Computed values

According to transition-state theory on optB88-vdW//r2SCAN+rVV10 (no better than guessing on published processes), the initial uptake of bis(tert-butylimido)bis(dimethylamido)molybdenum after the inhibitor butanal (100 Pa; a full layer wherever it stays) on bare W(110) versus amorphous Si$_{3}$N$_{4}$ with 4.3 NH$_{2}$ and 4.3 NH per nm² (precursor pressure at the surface 10 Pa) (remark: r2SCAN+rVV10 missed its lab check on sticking probabilities; first steps on ideal surfaces, not a film's selectivity; one patch of a glass that a learned potential made; the slab has a lower form; this approach missed its lab check on selectivity; uptake on W(110) is rough) has a log10 of the uptake rate on W(110) over that on Si3N4 (150 °C) of -43.2, a log10 of the uptake rate on W(110) over that on Si3N4 (250 °C) of -35.2 and a log10 of the uptake rate on W(110) over that on Si3N4 (350 °C) of -30.3.